low-density a-InGaZnO4 model with ρ = 5.24 g·cm⁻³, Zn atom (bonded to 4 O; 3.26 Å from the defect) at interstitial H (charge -1; as H on metal; nearest metals In at 1.7 Å, Ga at 2.7 Å, Zn at 3.0 Å, Zn at 3.3 Å and Ga at 3.5 Å)
functional: LAK on r2SCAN geometries
remark: such values missed their lab check; a learned potential made the glass; usually not the lowest form at this charge
electric quadrupole interaction constant C_Q(⁶⁷Zn): 20.8 MHz